DFT results

## VRuCoAl (P4mm), at the lattice parameters of VRuCoGa
PET-OMat-S (machine-learned potential) results
bulk modulus K: 190 GPa

## ordered Cd0.5Zn0.5S0.5Se0.5 (R3m), at the lattice parameters of MgZnSSe
PET-MAD-S 1.6 (machine-learned potential) results
remark: without LO-TO splitting
highest Γ-point phonon frequency: 323 cm⁻¹